## tungsten in Im-3m, random substitution of tungsten by fluorine, N_defects/N_sites = 12.0/100
PBEsol results
remark: the lattice partly rebuilt itself on relaxing
typical F–F NN distance: 2.28 Å
typical nearest-neighbor distance from F to W: 2.13 Å
typical W–W NN distance: 2.65 Å